{"compound": "cupric selenite", "space_group": "P-1, no. 2", "method": "r²SCAN", "shear modulus μ [GPa]": 17.7, "Young's modulus (Y) [GPa]": 42.9, "ν": 0.21, "theoretical density [g/cm^3]": 4.67, "inverse volume compressibility [GPa]": 15.9, "universal anisotropy index A^U": 5.4}
{"compound": "ScPdSi", "space_group": "P-62m, no. 189", "method": "r²SCAN", "V/N [Å^3/atom]": 16.4}
{"compound": "Ba2CeTa2N6", "space_group": "I4/mmm, no. 139", "method": "r2SCAN shifted to the HSE06 gap", "refractive index at 589 nm (E ⊥ c)": 3.74, "refractive index for 589 nm light polarised parallel to the c-axis": 3.26}
{"compound": "Ca2Pd3Au3", "space_group": "Pmmm, no. 47", "method": "r²SCAN", "electronic density of states N(E_F) with SO coupling [per eV per atom]": 0.17}
{"compound": "Tl2PoCl6", "space_group": "P21/c", "method": "r2SCAN+rVV10", "ΔE_hull [meV/atom]": 0.0, "crystal binding energy relative to isolated atoms [eV atom⁻¹]": 2.79, "theoretical density [g/cm^3]": 5.27, "formation enthalpy with spin-orbit coupling [eV atom⁻¹]": -1.013}
{"compound": "KC3O4N3", "space_group": "C2/m, no. 12", "method": "r²SCAN", "conduction-band effective mass along b [m_0]": 0.80, "electron effective mass along a direction 20° from [101] [m_0]": 2.2, "electron effective mass along a direction 24° from [10−1] [m_0]": 7.3}
{"compound": "PdSbO4", "space_group": "P2/c, no. 13", "method": "r²SCAN", "zz component of the Sb electric-field-gradient tensor in its principal axis system [×10²¹ V/m²]": -2.90, "η of the EFG at Sb": 0.63, "Sb quadrupolar coupling constant C_Q (absolute value) [MHz]": 38.1, "maximum antimony nuclear quadrupole resonance (NQR) frequency [MHz]": 10.7}
{"compound": "CaZnBi", "space_group": "C2/m, no. 12", "method": "HSE", "theoretical E_g [eV]": 0.12}
{"compound": "Mg4HfPt15", "space_group": "P4/mmm, no. 123", "method": "r²SCAN", "average interband contribution to Im(ε) in the 800–2500 nm range": 40}
{"compound": "BiCuNiO4", "space_group": "Imma, no. 74", "method": "r2SCAN+U", "theoretical E_g [eV]": 0.00}
{"compound": "C7H14N2O4", "space_group": "P-1, no. 2", "method": "r2SCAN+rVV10", "energy separation between the two highest valence bands [eV]": 0.00}
{"compound": "SmTb2YN4", "space_group": "P2/m, no. 10", "method": "HSE", "remark": "4f levels left out", "theoretical smallest direct band-gap energy E_g,dir [eV]": 0.81}
{"compound": "C22H40N14S4", "space_group": "P-1", "method": "HSE", "theoretical smallest direct band-gap energy E_g,dir [eV]": 3.89, "theoretical electronic band gap E_g with SOC included [eV]": 3.87}
{"compound": "TiMnAs2", "space_group": "P-3m1, no. 164", "method": "r²SCAN", "average Bader volume of Ti [Å^3]": 10.4, "average Bader volume of Mn [Å^3]": 11.5, "average Bader volume of As [Å^3]": 23.9}
{"compound": "TaPtCuZn", "space_group": "F-43m, no. 216", "method": "r²SCAN", "N_5d(E_F) of Ta in states/(eV·Ta atom)": 0.65, "N_5d(E_F) of Pt in states/(eV·Pt atom)": 0.12, "N_3d(E_F) of Cu in states/(eV·Cu atom)": 0.15, "N_3d(E_F) of Zn in states/(eV·Zn atom)": 0.005}
{"compound": "C18H14ClNO4", "space_group": "P-1", "method": "r2SCAN+rVV10 shifted to the HSE06 gap", "direct optical absorption onset E_onset at 1 μm⁻¹ [eV]": 4.28, "theoretical optical absorption onset relative to E_g [eV]": 0.07, "direct optical absorption onset E_onset at 10 μm⁻¹ [eV]": 5.05, "linear absorption coefficient (direct transitions, 589 nm) [per μm]": 0.00, "ideal solar cell efficiency for a 0.5 μm thick absorber with direct absorption only [%]": 0.0}
{"compound": "BiMnS2Cl", "space_group": "Pnma, no. 62", "method": "r²SCAN", "ΔH_f [eV atom⁻¹]": -0.94}
{"compound": "Ca2Ni3CuP4", "space_group": "P-4m2, no. 115", "method": "r²SCAN", "second-order elastic constant C11 [GPa]": 190, "second-order elastic constant C12 [GPa]": 73.2, "second-order elastic constant C13 [GPa]": 88.4, "second-order elastic constant C33 [GPa]": 206, "second-order elastic constant C44 [GPa]": 72.9, "second-order elastic constant C66 [GPa]": 45.3}
{"compound": "Na2YbMoO4(PO4)", "space_group": "Ibca, no. 73", "method": "r²SCAN", "Mo quadrupolar coupling constant C_Q (absolute value) [MHz]": 2.38, "maximum molybdenum nuclear quadrupole resonance (NQR) frequency [MHz]": 0.650, "zz component of the P electric-field-gradient tensor in its principal axis system [×10²¹ V/m²]": 1.40, "η of the EFG at P": 0.20}
{"compound": "WCrIr2", "space_group": "I4/mmm", "method": "r²SCAN", "position of the reflectivity dip [nm]": 610, "reflectivity at the dip [%]": 57}
{"compound": "FrNiCoF6", "space_group": "Imma, no. 74", "method": "HSE", "theoretical E_g [eV]": 2.30}
{"compound": "Ba2RuO5", "space_group": "P4/mmm, no. 123", "method": "r²SCAN", "N_5d(E_F) of Ba in states/(eV·Ba atom)": 0.018, "N_4d(E_F) of Ru in states/(eV·Ru atom)": 0.34, "N_2p(E_F) of O in states/(eV·O atom)": 0.11}
{"compound": "TiWMn2", "space_group": "Fm-3m", "method": "r²SCAN", "real part of the dielectric function at 633 nm": 23, "imaginary permittivity ε″ at 633 nm": 53}
{"compound": "TmYCr2O8", "space_group": "F222", "method": "r2SCAN+U", "remark": "4f levels left out", "ΔE_hull [meV/atom]": 3, "theoretical density [g/cm^3]": 5.25, "μ_net without 4f moments [μB per formula unit]": 2}
{"compound": "Pt7In", "space_group": "Fm-3m, no. 225", "method": "r²SCAN", "unscreened free-carrier plasma energy ħω_p [eV]": 5.85, "negative of the ratio of the real to the imaginary part of the permittivity at 633 nm": 0.90, "solar absorptivity of the opaque material [%]": 25, "luminous transmittance of a 10 nm thick film [%]": 25, "average interband contribution to Im(ε) in the 800–2500 nm range": 53}
{"compound": "Na2Ba6Nb2O9(PO4)2", "space_group": "P-3m1, no. 164", "method": "r²SCAN", "conduction-band effective mass parallel to the ab plane [m_0]": 1.5}
{"compound": "SnRuSbO6", "space_group": "P42nm, no. 102", "method": "r²SCAN", "zz component of the Sb electric-field-gradient tensor in its principal axis system [×10²¹ V/m²]": 5.08, "η of the EFG at Sb": 0.53, "Sb quadrupolar coupling constant C_Q (absolute value) [MHz]": 66.7, "maximum antimony nuclear quadrupole resonance (NQR) frequency [MHz]": 19.1}
{"compound": "Na2MoF8", "space_group": "P1, no. 1", "method": "r²SCAN", "Mo 4d electron count per atom (filled states)": 2.9, "centroid of the occupied Mo 4d PDOS (E_VBM = 0) [eV]": -4.61, "F 2p electron count per atom (filled states)": 5.5, "centroid of the occupied F 2p PDOS (E_VBM = 0) [eV]": -2.07}
{"compound": "Ba4Ni3C5", "space_group": "C2/m, no. 12", "method": "r²SCAN", "second-order elastic constant C11 [GPa]": 94.9, "second-order elastic constant C12 [GPa]": 32.6, "second-order elastic constant C13 [GPa]": 66.3, "second-order elastic constant C22 [GPa]": 94.2, "second-order elastic constant C23 [GPa]": 34.2, "second-order elastic constant C33 [GPa]": 81.2}
{"compound": "Rb3MoCl6", "space_group": "P-31c, no. 163", "method": "r2SCAN+U+rVV10", "magnetization [T]": 0.10}
{"compound": "RhPtP", "space_group": "F-43m, no. 216", "method": "r²SCAN", "ΔH_f [eV atom⁻¹]": -0.59}
{"compound": "Ba2VOF6", "space_group": "Cc, no. 9", "method": "HSE", "theoretical smallest direct band-gap energy E_g,dir [eV]": 3.54}